C on Hf's site near the interface of monoclinic HfO2(001) on amorphous SiO2, site bonded to 7 O atoms, 0.4 Å on the monoclinic HfO2 side of interface 2 by HSE06 (remark: one site in one model; shallow levels aren't counted; includes a wider rearrangement of the stack; its depth differs with its charge) -> favored charge state at EF = EV of monoclinic HfO2 2 e, equilibrium charge state q for EF at the monoclinic HfO2 CBM -2 e